Computed values

Si$_2$Se in Cmcm, no. 63
functional: r2SCAN+rVV10
rms vibrational amplitude of silicon along a single axis at T = 0 K: 0.050 Å
rms vibrational amplitude of selenium along a single axis at T = 0 K: 0.046 Å

rhombohedral bismuth(III) selenide
functional: r2SCAN+rVV10
rms vibrational amplitude of bismuth along a single axis at T = 0 K: 0.037 Å
rms vibrational amplitude of selenium along a single axis at T = 0 K: 0.045 Å

NaLuCl$_4$ in Pbcn, no. 60
functional: r2SCAN+rVV10
rms vibrational amplitude of sodium along a single axis at T = 0 K: 0.076 Å
rms vibrational amplitude of lutetium along a single axis at T = 0 K: 0.040 Å
rms vibrational amplitude of chlorine along a single axis at T = 0 K: 0.064 Å

Sr$_3$Ta$_2$O$_8$ in C2/c, no. 15
functional: DFT-r2SCAN
rms vibrational amplitude of strontium along a single axis at T = 0 K: 0.039 Å
rms vibrational amplitude of tantalum along a single axis at T = 0 K: 0.028 Å
rms vibrational amplitude of oxygen along a single axis at T = 0 K: 0.056 Å